Simulation summary

| Formula | Symmetry | System | Theory | Result | lab value |
|---|---|---|---|---|---|
| ordered Hf₀.₅Zr₀.₅O₂ | P2₁/c, No. 14 | - | PBE | calculated density 7.168 g/cm^3; avg. NN distance rNN 2.097 Å; cell parameter a 5.861 Å; cell parameter along the b axis 4.881 Å; c-axis length 5.860 Å; ∠(a, c) of the conventional cell 112.7 degrees | - |
| Cd₃InAlO₆ | R3m, No. 160 | - | PBEsol | calculated density 6.333 g/cm^3; avg. NN distance rNN 2.068 Å; cell parameter a 3.412 Å; c-axis length 44.88 Å; mean distance d_avg of the 4 nearest atoms from the Cd site 2.164 Å | - |
| ordered Ta₀.₅Nb₀.₅P | Pmm2, No. 25 | ordered Pmm2 structure with 12% unlike-atom pairs | r2SCAN | calculated density 8.800 g/cm^3; avg. NN distance rNN 2.532 Å; cell parameter a 3.329 Å; cell parameter along the b axis 3.329 Å; c-axis length 22.87 Å | - |
| ordered Mg₀.₅Zn₀.₅SiO₃ | R3, No. 146 | - | PBEsol | calculated density 4.501 g/cm^3; avg. NN distance rNN 1.817 Å; cell parameter a 4.750 Å; c-axis length 13.70 Å; mean distance d_avg of the 6 nearest atoms from the Si site 1.799 Å | - |
| GeO₂ | P6₃22, No. 182 | - | PBEsol | calculated density 3.292 g/cm^3; avg. NN distance rNN 1.738 Å; cell parameter a 5.141 Å; c-axis length 9.224 Å; mean distance d_avg of the 4 nearest atoms from the Ge site 1.745 Å | GeO2 (argutite, P42/mnm): density = 6.28 g/cm³ (from X-ray cell) |
| SiPSe₃ | P2₁/c, No. 14 | - | PBE | calculated density 3.645 g/cm^3; avg. NN distance rNN 2.286 Å; cell parameter a 6.608 Å; cell parameter along the b axis 8.298 Å; c-axis length 11.77 Å; ∠(a, c) of the conventional cell 123.3 degrees | - |
| Hf4Cr3N7 | C2/m | - | PBEsol | calculated density 11.12 g/cm^3; avg. NN distance rNN 2.120 Å; cell parameter a 9.616 Å; cell parameter along the b axis 4.389 Å; c-axis length 6.925 Å; ∠(a, c) of the conventional cell 98.44 degrees | - |
| ordered In₀.₂₅Al₀.₇₅P | Amm2, No. 38 | - | PBE | calculated density 2.999 g/cm^3; avg. NN distance rNN 2.402 Å; cell parameter a 3.970 Å; cell parameter along the b axis 7.943 Å; c-axis length 11.22 Å; mean distance d_avg of the 4 nearest atoms from the P site 2.433 Å | - |
| ordered AlSe₀.₅S₀.₅ | P3m1, No. 156 | - | PBE+D3(BJ) | calculated density 2.986 g/cm^3; avg. NN distance rNN 2.385 Å; cell parameter a 3.641 Å; mean distance d_avg of the 4 nearest atoms from the Al site 2.431 Å | - |
| Ca2LaNbO6 | P4/mmm | - | PBE | calculated density 4.228 g/cm^3; avg. NN distance rNN 2.254 Å; cell parameter a 4.317 Å; c-axis length 8.596 Å; mean distance d_avg of the 6 nearest atoms from the La site 2.240 Å | - |
| PtTe₂ | P-3m1, No. 164 | - | r2SCAN+rVV10 | calculated density 9.945 g/cm^3; avg. NN distance rNN 2.704 Å; cell parameter a 4.046 Å; c-axis length 5.302 Å; mean distance d_avg of the 3 nearest atoms from the Te site 2.704 Å | density = 10.16 g/cm³ (moncheite), a = 4.023, c = 5.22 Å (CdI2 type, single crystal) |
| ordered IrNiGe₀.₇₅Si₁.₂₅ | Pm, No. 6 | - | PBEsol | calculated density 10.43 g/cm^3; avg. NN distance rNN 2.353 Å; cell parameter a 5.954 Å; cell parameter along the b axis 3.414 Å; c-axis length 10.67 Å; ∠(a, c) of the conventional cell 90.08 degrees | - |
| Ga3PAs2 | P3m1 | - | PBE | calculated density 4.748 g/cm^3; avg. NN distance rNN 2.433 Å; cell parameter a 4.006 Å; c-axis length 9.812 Å; mean distance d_avg of the 4 nearest atoms from the Ga site 2.454 Å | - |
| ordered Na₀.₅Li₀.₅YTe₂ | Cm, No. 8 | - | r2SCAN | calculated density 4.931 g/cm^3; avg. NN distance rNN 3.015 Å; cell parameter a 14.57 Å; cell parameter along the b axis 4.404 Å; c-axis length 7.684 Å; ∠(a, c) of the conventional cell 101.1 degrees | - |
| ordered CuGa₀.₅Al₀.₅Te₂ | I-4, No. 82 | - | PBEsol | calculated density 5.672 g/cm^3; avg. NN distance rNN 2.571 Å; cell parameter a 5.996 Å; c-axis length 11.96 Å; mean distance d_avg of the 4 nearest atoms from the Te site 2.595 Å | - |
| TaW₂MoS₈ | P-6m2, No. 187 | - | PBE+D3(BJ) | calculated density 7.044 g/cm^3; avg. NN distance rNN 2.420 Å; cell parameter a 3.190 Å; c-axis length 24.10 Å; mean distance d_avg of the 6 nearest atoms from the Ta site 2.443 Å | - |
| zinc-blende GaP | F-43m | - | PBE | calculated density 3.997 g/cm^3; avg. NN distance rNN 2.386 Å; cell parameter a 5.511 Å; mean distance d_avg of the 4 nearest atoms from the P site 2.386 Å | density = 4.13 g/cm³ (theoretical density), a = 5.448 Å (zincblende, X-ray powder diffraction) |
| ZrTi₃TaN₅ | I4mm, No. 107 | - | PBE | calculated density 7.747 g/cm^3; avg. NN distance rNN 2.116 Å; cell parameter a 3.092 Å; c-axis length 21.78 Å; mean distance d_avg of the 6 nearest atoms from the Ta site 2.199 Å | - |
| MnTi2S2Se2 | C2/m | - | PBEsol | calculated density 5.196 g/cm^3; avg. NN distance rNN 2.452 Å; cell parameter a 12.92 Å; cell parameter along the b axis 3.425 Å; c-axis length 5.988 Å; ∠(a, c) of the conventional cell 115.9 degrees | - |
| Pt4GeHf | P-6m2 | - | r2SCAN | calculated density 17.53 g/cm^3; avg. NN distance rNN 2.646 Å; cell parameter a 4.511 Å; c-axis length 5.545 Å; mean distance d_avg of the 3 nearest atoms from the Hf site 2.605 Å | - |
| ordered Mg₀.₅Zn₀.₅Br₂ | P2/m, No. 10 | - | PBE+D3(BJ) | calculated density 4.404 g/cm^3; avg. NN distance rNN 2.639 Å; cell parameter a 6.244 Å; cell parameter along the b axis 3.776 Å; c-axis length 6.546 Å; ∠(a, c) of the conventional cell 90.10 degrees | - |
| LuYCo4 | F-43m | spins alternating (001) planes | PBE | calculated density 9.459 g/cm^3; avg. NN distance rNN 2.633 Å | - |
| rock-salt TaC | Fm-3m | - | PBEsol | calculated density 14.60 g/cm^3; avg. NN distance rNN 2.222 Å; cell parameter a 4.445 Å; mean distance d_avg of the 6 nearest atoms from the Ta site 2.222 Å | density = 14.48 g/cm³ (theoretical (fully dense)), a = 4.446 Å (NaCl type (B1)) |
| Y₄GaN₅ | R3m, No. 160 | - | PBEsol | calculated density 4.958 g/cm^3; avg. NN distance rNN 2.162 Å; cell parameter a 3.605 Å; c-axis length 44.22 Å; mean distance d_avg of the 4 nearest atoms from the Y site 2.237 Å | - |